Computed values

CaPbY4O8 in F-43m, no. 216 / LDA / calculated band gap 3.03 eV
C4H10N2O4 in P2_12_12_1, no. 19 / r2SCAN+D3(BJ) (remark: without LO-TO splitting) / highest zone-center phonon frequency 3587 cm-1